{"formula": "HfZrIr2As2", "sg": "Pm", "xc": "r2SCAN", "hole mass (along b) [m_e]": 0.43, "hole mass (at 7° from [101]) [m_e]": 0.45, "hole mass (at 17° from [10−1]) [m_e]": 0.48}
{"formula": "BaSnVF₆", "sg": "#1", "xc": "r2SCAN+U", "distance to the next valence band of its spin [eV]": 0.03, "distance to the valence top of the other spin [eV]": 2.69}
{"formula": "Pd5TlSe", "sg": "P4/mmm", "xc": "r2SCAN", "electrons per atom (filled shells, Pd 4d)": 9.3, "band centre from the Fermi level (filled shells, Pd 4d) [eV]": -2.92, "electrons per atom (filled shells, Tl 6s)": 1.3, "band centre from the Fermi level (filled shells, Tl 6s) [eV]": -7.37, "electrons per atom (filled shells, Tl 6p)": 1.9, "band centre from the Fermi level (filled shells, Tl 6p) [eV]": -3.79}
{"formula": "Sc4Pt2AgZn", "sg": "R-3m", "xc": "r2SCAN", "energy of formation [eV per atom]": -0.9}